First-principles data

CoEuGe$_{3}$ (I4mm, no. 107) was studied in DFT (r2SCAN), where its plasma energy equals 2.90 eV, its rms Fermi velocity ⟨v_F²⟩^(1/2) equals 3.43 ×10⁵ m/s, its bulk resistivity × electron mean free path equals 21.0 ×10⁻¹⁶ Ω m², its smallest principal plasma frequency equals 2.70 eV, its ħω_p (max) equals 3.27 eV and its ρλ along the most favorable axis equals 16.6 ×10⁻¹⁶ Ω m².